Simulation summary

monoclinic Ni3PtCr (space group C2/m)
functional: MACE-MPA-0 (machine-learned potential)
remark: without LO-TO splitting
highest phonon wavenumber at q = 0 (without LO–TO splitting): 227 cm-1